First-principles data

Compound, Space group, Theory, Result
LaFeRhP2, I-4m2, DFT-r2SCAN, first-neighbor distance r(Fe–P) 2.31 angstrom; first-neighbor distance r(Rh–P) 2.31 angstrom; first-neighbor distance r(La–P) 3.22 angstrom
Ni8GaAs2, Immm, DFT-r2SCAN, B0 191 GPa